When the 180° polarization domain wall on the (010) plane of orthorhombic ZrO2 (space group No. 29, Pca2_1) (Pbca-like wall (tetragonal pattern reversed, polar layers in register), -2% biaxial strain across the polar axis) is calculated with DFT-PBEsol (remark: not checked against measurements), the wall energy is -51.2 mJ/m², the barrier for the whole wall to move one step (with oxygen staying in its cation tetrahedron) is 358.8 mJ/m² and the change in polarization across the wall (with oxygen staying in its cation tetrahedron) is 122.0 μC/cm². We ran DFT-PBEsol on the 180° polarization domain wall on the (100) plane of orthorhombic HfO2 (space group No. 29, Pca2_1) (tetragonal displacement pattern conserved, polar layers translated by 1/2 unit cell, (εa, εb) = (0%, -3%) perpendicular to P) (remark: not checked against measurements) and found that its wall energy is 533.3 mJ/m², its barrier for the whole wall to move one step (with oxygen staying in its cation tetrahedron) is 7.0 mJ/m² and its change in polarization across the wall (with oxygen staying in its cation tetrahedron) is 119.1 μC/cm².